Simulation summary

compound & space group & case & theory & remark & result \\
\hline
orthorhombic Ba₄CaCu₂O₆(CO₃) & #38 & (120) surface plane & r²SCAN+U+rVV10 & may be polar & E_surf 0.97 J m-2 \\
LaLuTa2(PO4)4(SO4)2 & P1 & - & HSE06 & - & theoretical min. direct gap 4.80 eV; theoretical energy gap including spin-orbit interaction 4.75 eV; density 3.91 g/cm³; ΔE vs. competing phases 53 meV/atom \\